Simulation summary

Crystal & Space group & System & Functional & Remark & Formation enthalpy [eV] \\
\hline
Pt$_5$S$_3$Se$_6$Te & P3m1 & neutral S self-interstitial (S$_{i}$), 45-atom simulation cell, with respect to the elemental phases & HSE06+D3(BJ) & doubtful: it includes the strain energy of another functional's geometry & 0.2 \\
Ga$_9$NAs$_8$ & P31m & neutral vacancy on the As sublattice (VAs) (site 1 of 3), 36-atom simulation cell, with respect to the elemental phases & DFT-LDA & doubtful: it includes the strain energy of another functional's geometry & 2.9 \\
tungsten molybdenum carbide W$_3$MoC$_2$ & P2/m & neutral vacancy on the C sublattice (VC) (site 3 of 4), 36-atom simulation cell, with respect to the elemental phases & MACE-MPA-0 (machine-learned potential) & - & 1.1 \\
Ru$_5$Rh$_7$ intermetallic & P2/m & neutral vacancy on the Ru sublattice (VRu) (next to 6 Rh and 6 Ru), 24-atom simulation cell, Ru-rich chemical potentials & DFT (PBEsol) & - & 2.6 \\